First-principles data

Compound	System	Functional	Remark	net Bader charge of the hafnium atom in the ground state [e]	Bader charge on Hf in the core-hole state, including the charge of the hole [e]	m_spin at the Hf site (ground state) [μ_B]	Spin moment on the hafnium atom in the core-hole final state [μ_B]	Difference between the highest and lowest initial-state Hf 4f7/2 shifts of like atoms [eV]
HfO2(-111) (monoclinic, hydroxylated, 2.3 terminal OH nm⁻² + 2.3 bridging OH nm⁻²)	surface Hf atom (bonded to 6 O, and to N of the adsorbate; 1.8 Å below the adsorbate-free surface's top heavy atom; one of 2 alike) beside the adsorbed product of the step O-Hf(C5H5)(NMe2)2* + O → O-Hf(C5H5)(NMe2)(NMeCH2)* + OH (earlier: HfCp(NMe2)3 binds at O-H and loses NMe2 as HNMe2), areal coverage of 0.76 per square nanometer	r2SCAN on r2SCAN+rVV10 geometries	the product may have lower forms	2.64	2.73	0.02	0.16	0.14